compound	system	method	bond length r(S–O) in the defect centre [angstrom]
B4 zinc(II) oxide	complex formed by S substituting for O and Na substituting for Zn (S_O–Na_Zn), defect charge +1, C1 point symmetry	HSE06 at r2SCAN's lattice	1.696